Computed values

## (100)-oriented Ca<sub>3</sub>Ag<sub>2</sub> surface (#127), film thickness 4.0 Å
r2SCAN+SOC results
surface energy per unit area: 0.72 J/m^2

## LaAuCu2 (R3m), (11-20) surface, 8.6 Å film
r2SCAN+rVV10 results
remark: doubtful: it includes the strain energy of another functional's geometry
surface energy per unit area: 1.33 J/m^2

## (110)-oriented cesium potassium antimonide surface (#225), film thickness 12.1 Å
LDA results
remark: doubtful: it includes the strain energy of another functional's geometry
surface energy per unit area: 0.31 J/m^2

## MgCdZn2Se4 (Cm), (010) surface, 6.2 Å film
HSE06 results
surface energy per unit area: 0.40 J/m^2